DFT results

hexagonal W7MoSe16 (P-6m2), neutral molybdenum monovacancy, molybdenum-rich environment / r²SCAN+rVV10 / defect formation energy: 5.80 eV